{"formula": "Ti5In4", "sg": "I4/mmm", "xc": "r2SCAN", "formation energy from the elements [eV atom⁻¹]": -0.18}
{"formula": "Bi2SeO6", "sg": "Cmce, #64", "xc": "PBEsol", "formation energy from the elements [eV atom⁻¹]": -1.00}
{"formula": "Cs2NaIrCl6", "sg": "Fm-3m, #225", "xc": "AM05", "remark": "doubtful: it includes the strain energy of another functional's geometry", "formation energy from the elements [eV atom⁻¹]": -1.33}
{"formula": "C6H22Br4N2Sn", "sg": "P-1, #2", "xc": "r²SCAN+D3(BJ)", "formation energy from the elements [eV atom⁻¹]": -0.38}
{"formula": "In4BNAs4", "sg": "R3m, #160", "xc": "PET-OMat-S (machine-learned potential)", "formation energy from the elements [eV atom⁻¹]": 0.15}
{"formula": "ordered Zr0.5Ti0.5AsSe", "sg": "C2/m, #12", "xc": "MS-B86bl", "remark": "doubtful: it includes the strain energy of another functional's geometry", "formation energy from the elements [eV atom⁻¹]": -1.00}
{"formula": "RuCuAl4", "sg": "C2/m", "xc": "r2SCAN", "formation energy from the elements [eV atom⁻¹]": -0.41}
{"formula": "Al3B5Sb5As3", "sg": "P3m1, #156", "xc": "mBEEF", "formation energy from the elements [eV atom⁻¹]": 0.19}
{"formula": "FrRb2SbTe4", "sg": "I-42m, #121", "xc": "HSE06", "formation energy from the elements [eV atom⁻¹]": -0.76}
{"formula": "Tl2ZnF4", "sg": "I4/mmm", "xc": "LDA", "remark": "doubtful: it includes the strain energy of another functional's geometry", "formation energy from the elements [eV atom⁻¹]": -2.28}
{"formula": "SrGaTaSe5", "sg": "C2/c", "xc": "mBEEF", "formation energy from the elements [eV atom⁻¹]": -0.95}
{"formula": "TlICl6", "sg": "R-3m, #166", "xc": "WC", "formation energy from the elements [eV atom⁻¹]": -0.46}
{"formula": "LiGaSe2", "sg": "I-42d, #122", "xc": "PBEsol", "formation energy from the elements [eV atom⁻¹]": -0.88}
{"formula": "Fe3Pt4Cu", "sg": "P4/mmm", "xc": "PBEsol", "formation energy from the elements [eV atom⁻¹]": -0.20}
{"formula": "CrAl2", "sg": "P6/mmm, #191", "xc": "PET-OMat-S (machine-learned potential)", "formation energy from the elements [eV atom⁻¹]": 0.04}
{"formula": "MgHgZnS3", "sg": "Imm2, #44", "xc": "LDA", "formation energy from the elements [eV atom⁻¹]": -0.91}